Zr3C2O in C2/m; r²SCAN; Drude plasma frequency: 4.85 eV; root-mean-square Fermi velocity: 6.55 ×10⁵ m/s; resistivity–mean free path product (ρλ): 14.3 ×10⁻¹⁶ Ω m²; lowest plasma frequency ωp: 4.52 eV; plasma frequency along the direction where it is highest: 5.03 eV; figure of merit ρλ along the optimal transport axis: 13.4 ×10⁻¹⁶ Ω m²
MgCdTe2 in Pmn21; r2SCAN+rVV10 shifted to the HSE06 gap; long-wavelength index of refraction: 2.45; ε∞: 6.01; refractive index n (λ = 589 nm): 2.68; zero-frequency electronic birefringence Δn(0): 0.011; Δn at 589 nm: 0.020; direct absorption edge (α = 1 μm⁻¹): 2.44 eV
CePd2In in P63/mmc; r²SCAN; average Ce Bader charge: 1.53 e; average Pd Bader charge: -0.89 e; average In Bader charge: 0.25 e
RbNa2YCl6 in R3; r2SCAN+rVV10 shifted to the HSE06 gap; refractive index perpendicular to the c axis at 589 nm: 1.64; c-axis refractive index at 589 nm: 1.65
Ba3CmSe7 in Imm2; r2SCAN+rVV10; mean atoms-in-molecules (AIM) basin volume for Ba: 27.2 Å3; mean Bader volume per curium atom: 19.6 Å3; mean atoms-in-molecules (AIM) basin volume for Se: 34.3 Å3
Co2SiO4 in Pnma; HSE06; calculated minimum vertical gap between the valence and conduction bands: 4.14 eV
FeIrZn in Imm2; r²SCAN; volume-normalised absorption cross-section of a small spherical particle in water over 400–700 nm: 13 μm²/μm³; volume-normalised absorption cross-section of a small spherical particle in water over 700–1350 nm: 5.0 μm²/μm³
SrZrPt2Ga2 in P-3m1; r²SCAN; volume-normalised absorption cross-section of a small spherical particle in water over 400–700 nm: 15 μm²/μm³; volume-normalised absorption cross-section of a small spherical particle in water over 700–1350 nm: 6.8 μm²/μm³